Simulation summary

Compound; Symmetry; System; Method; Remark; Directionally averaged electron mobility at 300 K [cm2/V·s]; μ_n (∥ strain plane, avg., 300 K) [cm2/V·s]; Cross-plane electron mobility (normal to the strained plane, 300 K) [cm2/V·s]; Directionally averaged hole mobility at 300 K [cm2/V·s]; μ_p (∥ strained plane, avg., 300 K) [cm2/V·s]; Mobility of holes along the normal to the strained plane at T = 300 K [cm2/V·s]
trigonal Ge2Si; P3m1; biaxially strained by -0.75% in the (0001) plane; PBEsol on HSE06 bands+SOC; doubtful; 901.2; 878.9; 945.8; 3701; 5012; 1077